Calculated properties

Within GGA-PBEsol, Zn substituting for Co in A15 V3Co (1 in every 8 substituted) is found to have a density of states N(E) averaged over approximately E_F ± 0.4 eV of 1.099 states/eV per atom. Neutral antisite Hf on the Ga sublattice in Hf3GaC [Cmcm, #63] (calculated in a cell of 30 atoms) was studied in GGA-PBEsol, where its density of states N(E) averaged over approximately E_F ± 0.4 eV equals 0.556 states/eV per atom. Ti2Rh9Cu [P4/mmm, #123] was studied in SG4, where its density of states N(E) averaged over approximately E_F ± 0.4 eV equals 0.969 states/eV per atom. Zn substituting for Ga in AuGa2 [I4/mmm, #139] ((001)-oriented, in-plane biaxial strain of -1%, 1 of 16 sites doped) was studied in GGA-PBEsol, where its density of states N(E) averaged over approximately E_F ± 0.4 eV equals 0.304 states/eV per atom.